Relaxed structures from a DFT study of the aqueous cleavage of the Al-O bond of Al(OH)2(H2O)-OAl(OH)2(H2O) (a cluster model of Al2O3) by acid hydrolysis with H3O⁺; 3 further explicit waters, hydrolysis

They can include metastable forms and fragments. Learned potentials proposed many of the starting structures.

The products' complex (2 Al, 17 H and 11 O atoms, charge +1, singlet), relaxed in B3LYP-D4 in a continuum of water:
30
pbc="F F F"
O -0.223 -2.576 0.358
Al -1.114 -2.367 -1.166
O -2.545 -1.418 -0.713
O -0.286 -1.205 -2.225
O -1.393 -3.939 -1.874
Al -0.179 1.358 0.756
O -1.845 0.96 -0.115
O -0.153 3.033 -0.328
O 3.294 0.125 0.248
O -0.168 -0.358 1.619
O -0.879 2.224 2.156
O 1.599 1.806 1.471
O 0.778 0.596 -0.72
H 0.629 -3.035 0.342
H -3.15 -1.787 -0.055
H 0.504 3.111 -1.04
H 0.368 -1.545 -2.851
H -2.104 1.527 -0.857
H -0.137 3.869 0.166
H 4.108 0.438 -0.177
H 3.517 -0.732 0.647
H -0.737 -0.447 2.399
H -1.782 -3.983 -2.757
H -0.163 -1.26 1.124
H -1.843 2.241 2.191
H 0.348 -0.095 -1.34
H 2.364 1.237 1.201
H 1.638 1.915 2.435
H -2.148 0 -0.338
H 1.702 0.303 -0.555
